First-principles data

| crystal | system | method | remark | result |
|---|---|---|---|---|
| (0001) face of ruthenium with 25% of its hcp hollows filled by oxygen in a 2×2 superstructure | Cl atom (bonded to Si, and to Ru of the surface) of intact adsorbed SiH2Cl2, surface coverage 0.99 nm⁻² | r2SCAN ΔSCF on r2SCAN+rVV10 geometries | its lab check passed, but had no case like this; at best metastable, as a reacted form is lower | Fermi-referenced Cl 2p3/2 XPS binding energy calibrated to a single measured peak 200.00 eV |
| AlN(0001) slab with three F adatoms per four first-layer Al atoms | Cl atom (bonded to Al of the surface) of reacted SiCl4 (split into Cl3Si (on F) and Cl (on Al)), surface coverage 1.00 nm⁻² | PBEsol ΔSCF on r2SCAN+rVV10 geometries | its lab check passed, but had no case like this; the slab has an unscreened polarization field; the slab's own field lowers the top's lines by roughly 0.55 eV against the substrate's; other products may be lower | Cl 2p3/2 BE (vs. E_vac of the adsorbate-free surface, one-point calibration to experiment) 205.62 eV |
| hydroxylated monoclinic HfO2(-111), with 2.3 terminal OH and 2.3 bridging OH per nm² | Cl atom (bonded to Mo) of intact adsorbed MoO2Cl2, coverage 0.76 per nm² | r2SCAN ΔSCF on r2SCAN+rVV10 geometries | its lab check passed, but had no case like this | Cl 2p3/2 BE (vs. E_vac of the adsorbate-free surface, one-point calibration to experiment) 204.04 eV |
| amorphous Si3N4 surface with 4.3 NH2 and 4.3 NH groups per nm² | Cl atom (bonded to Si; Cl-Si 2.20 Å; one of 2 alike) of intact adsorbed Si2Cl6, surface coverage 0.86 nm⁻² | HSE06 ΔSCF on r2SCAN+rVV10 geometries | its lab check passed, but had no case like this; one small patch, and a learned potential made the glass; the surface is metastable, as it has a lower form | Cl 2p3/2 BE (vs. E_vac of the adsorbate-free surface, one-point calibration to experiment) 202.58 eV |
| clean Cu(111) | Cl atom (bonded to Mo, and to 2 Cu of the surface; one of 2 alike) of intact adsorbed MoCl5, surface coverage 1.14 nm⁻² | r2SCAN ΔSCF on r2SCAN+rVV10 geometries | its lab check passed, but had no case like this; may include a change of magnetic state | Fermi-referenced Cl 2p3/2 XPS binding energy calibrated to a single measured peak 198.45 eV |
| bare RuAl (110) substrate | Cl atom (bonded to P; one of 2 alike) of intact adsorbed PCl3, surface coverage 1.00 nm⁻² | r2SCAN ΔSCF on r2SCAN+rVV10 geometries | its lab check passed, but had no case like this; at best metastable, as a reacted form is lower | Fermi-referenced Cl 2p3/2 XPS binding energy calibrated to a single measured peak 198.92 eV |
| hydroxylated h-La2O3(0001) with 10.0 OH nm⁻² | Cl atom (in Cl3Hf; bonded to Hf, and to La of the surface; accepting 2 H bonds from O; one of 2 alike) of the adsorbed product of the step O-H* + HfCl4 → O-HfCl3* + HCl, surface coverage 0.83 nm⁻² | HSE06 ΔSCF on r2SCAN+rVV10 geometries | its lab check passed, but had no case like this; one of several forms of this termination; the surface is metastable, as it has a lower form; the product may have lower forms; a little less sure, as it converged slowly | Cl 2p3/2 BE (vs. E_vac of the adsorbate-free surface, one-point calibration to experiment) 202.35 eV |
| bare MgO (100) substrate | Cl atom (bonded to Si, and to Mg of the surface; one of 2 alike) of intact adsorbed SiH2Cl2, surface coverage 0.71 nm⁻² | r2SCAN ΔSCF on r2SCAN+rVV10 geometries | its lab check passed, but had no case like this; a bond of the surface opens | Cl 2p3/2 BE (vs. E_vac of the adsorbate-free surface, one-point calibration to experiment) 203.02 eV |
| bare Ir(111) | Cl atom (bonded to 3 Ir of the surface) of reacted WCl6 (split into Cl5W (on Ir) and Cl (on Ir)), coverage 0.98 per nm² | PBEsol ΔSCF on r2SCAN+rVV10 geometries | its lab check passed, but had no case like this; other products may be lower | Fermi-referenced Cl 2p3/2 XPS binding energy calibrated to a single measured peak 198.79 eV |
| W(110)/m-HfO2(010)/W(110) (+5.6 O/nm²) | added Cl atom (bonded to 2 W at 2.57 to 2.58 Å and 2 Hf at 2.74 to 2.96 Å; 2.1 Å into the monoclinic HfO2(010) from the electrode's outer plane) at Cl on O's site (2.1 Å into the monoclinic HfO2(010) from the electrode's outer plane) in a stack | PBEsol ΔSCF on r2SCAN geometries | atoms' shifts narrowly missed their lab check; one small model of the interface; includes a wider rearrangement of the stack; atoms move off their sites; the oxide's binding energies are probably too high | XPS binding energy of Cl 2p3/2 with respect to the Fermi level, calibrated to a single experimental line 199.91 eV |
| clean Mo(110) | Cl atom (in Cl3Hf; bonded to Hf) of the adsorbed product of the step HfCl4 → HfCl3* + Cl*, surface coverage 0.89 nm⁻² | r2SCAN ΔSCF on r2SCAN+rVV10 geometries | its lab check passed, but had no case like this; the product may have lower forms; a charge-transfer final state, so the main line may lie higher | Fermi-referenced Cl 2p3/2 XPS binding energy calibrated to a single measured peak 198.83 eV |
| bare amorphous InGaZnO4 | Cl atom (bonded to Zn, and to Zn of the surface) of intact adsorbed ZnCl2, coverage 0.86 per nm² | PBEsol ΔSCF on r2SCAN+rVV10 geometries | its lab check passed, but had no case like this; one small patch, and a learned potential made the glass | Cl 2p3/2 BE (vs. E_vac of the adsorbate-free surface, one-point calibration to experiment) 205.07 eV |
| CoSi2(111) (bare, Si-Co-Si termination) | Cl atom (bonded to Si of the surface) of reacted TaCl5 (split into Cl3Ta (on Co and Si), Cl (on Si) and Cl (on Co and Si)), surface coverage 0.91 nm⁻² | RPBE ΔSCF on r2SCAN+rVV10 geometries | its lab check passed, but had no case like this; other products may be lower | Fermi-referenced Cl 2p3/2 XPS binding energy calibrated to a single measured peak 198.39 eV |
| amorphous Al2O3 surface at a coverage of 7.2 F atoms per nm² | Cl atom (in Cl3Hf; bonded to Hf; Cl-Hf 2.32 Å; one of 2 alike) of reacted HfCl4 (split into Cl3Hf (on F and O) and Cl (on Al)), surface coverage 0.90 nm⁻² | r2SCAN ΔSCF on r2SCAN+rVV10 geometries | its lab check passed, but had no case like this; one small patch, and a learned potential made the glass; the surface is metastable, as it has a lower form; other products may be lower | Cl 2p3/2 BE (vs. E_vac of the adsorbate-free surface, one-point calibration to experiment) 205.04 eV |
| clean Rh(111) | Cl atom (in C2H6ClSi; bonded to Si, and to Rh of the surface) of reacted SiMe2Cl2 (split into C2H6ClSi (on Rh) and Cl (on Rh)), surface coverage 1.01 nm⁻² | r2SCAN ΔSCF on r2SCAN+rVV10 geometries | its lab check passed, but had no case like this; other products may be lower | Fermi-referenced Cl 2p3/2 XPS binding energy calibrated to a single measured peak 198.81 eV |
| hydrogen-terminated 4H-SiC(0001) with a single Si–H bond on every outermost Si atom | Cl atom (in Cl3Hf; bonded to Hf; Cl-Hf 2.33 Å) of the adsorbed product of the step Si-H* + HfCl4 → Si-HfCl3* + HCl, surface coverage 1.02 nm⁻² | HSE06 ΔSCF on r2SCAN+rVV10 geometries | its lab check passed, but had no case like this; the product may have lower forms | Cl 2p3/2 BE (vs. E_vac of the adsorbate-free surface, one-point calibration to experiment) 204.07 eV |
| H-terminated Si(100)-(2×1) (one H per dimer atom) | Cl atom (bonded to Si of the surface; one of 2 alike) of reacted Cl2 (split into 2 × Cl (on Si)), surface coverage 0.85 nm⁻² | HSE06 ΔSCF on r2SCAN+rVV10 geometries | other products may be lower | Cl 2p3/2 BE (vs. E_vac of the adsorbate-free surface, one-point calibration to experiment) 203.86 eV |
| α-cristobalite SiO2 (101) with silanol number αOH = 4.9 nm⁻² (single silanols) | Cl atom (bonded to Ge; accepting an H bond from O; one of 2 alike) of intact adsorbed GeCl2, surface coverage 0.61 nm⁻² | HSE06 ΔSCF on r2SCAN+rVV10 geometries | its lab check passed, but had no case like this | Cl 2p3/2 BE (vs. E_vac of the adsorbate-free surface, one-point calibration to experiment) 204.56 eV |
| clean Co(0001) | Cl atom (in Cl2MoO; bonded to Mo, and to Co of the surface) of the adsorbed product of the step MoO2Cl2 → MoOCl2* + O*, surface coverage 1.19 nm⁻² | RPBE ΔSCF on r2SCAN+rVV10 geometries | its lab check passed, but had no case like this; the product may have lower forms | Fermi-referenced Cl 2p3/2 XPS binding energy calibrated to a single measured peak 198.78 eV |
| bare NiSi(010), in the setting Pnma, whose b is the shortest axis | Cl atom (in Cl2HSi; bonded to Si) of reacted SiHCl3 (split into Cl2HSi (on Ni and Si) and Cl (on Si)), coverage 0.89 per nm² | RPBE ΔSCF on r2SCAN+rVV10 geometries | its lab check passed, but had no case like this; the thin slab distorts; the surface is metastable, as it has a lower form; other products may be lower | Fermi-referenced Cl 2p3/2 XPS binding energy calibrated to a single measured peak 199.49 eV |
| gaseous aluminium trichloride dimer (Al2Cl6) | Cl atom (bonded to 2 Al; one of 2 alike), isolated-molecule calculation | RPBE ΔSCF on r2SCAN+rVV10 geometries | its lab check passed, but lacked some of these elements | Cl 2p3/2 core ionization energy (vacuum-level reference, calibrated using one measured peak) 207.35 eV; Cl 2p3/2 core-level shift with respect to H-bound Cl in gaseous HCl -0.04 eV |
| Si(001) with an overlayer of SiO2 (model 3) | added Cl atom (bonded to 1 Si at 2.07 Å; 0.4 Å into the amorphous SiO2 from the interface) at a Si dangling bond (backed by three Si, a centre of the Pb family) with added Cl (charge 0; 0.2 Å into the Si from the interface) in a stack | HSE06 ΔSCF | atoms' shifts narrowly missed their lab check; one small model of the interface | Cl 2p3/2 core-level binding energy referenced to the Si VBM, calibrated against one measured line 198.38 eV |
| bare Al(111) | Cl atom (bonded to Al of the surface) of the adsorbed product of the step MoOCl4 → MoOCl3* + Cl*, coverage 0.91 per nm² | RPBE ΔSCF on r2SCAN+rVV10 geometries | its lab check passed, but had no case like this; the product may have lower forms | Fermi-referenced Cl 2p3/2 XPS binding energy calibrated to a single measured peak 197.98 eV |
| clean (-111)-oriented monoclinic ZrO2 surface | Cl atom (in Cl3Hf; bonded to Hf, and to Zr of the surface; Cl-Hf 2.49 Å, Cl-surface Zr 2.81 Å) of the adsorbed product of the step HfCl4 → HfCl3* + Cl*, surface coverage 0.75 nm⁻² | PBEsol ΔSCF on r2SCAN+rVV10 geometries | its lab check passed, but had no case like this; the product may have lower forms | Cl 2p3/2 BE (vs. E_vac of the adsorbate-free surface, one-point calibration to experiment) 204.21 eV |